Tl₃Tb₂ErSe₆ in C2/m | HSE06 (remark: 4f levels left out) | calculated band gap: 1.70 eV